First-principles data

rhombohedral CrCl3 (R-3), sheet, 2 layers; vdW-DF-C09; CBM depth below vacuum 4.74 eV
LiCrSe2, slab cut parallel to the (11-20) plane, t_film ≈ 7 Å, surface ∥ parent {110}_cubic, outermost Li → Cu; EV93; IP 4.45 eV